Computed values

| Crystal | Space group | Functional | Density of states within about 0.2 eV of the Fermi level [states/eV per atom] | Mean Fermi velocity [10⁵ m/s] |
|---|---|---|---|---|
| trigonal TaNbC | P3m1 | LDA (VWN) | 0.316 | 3.376 |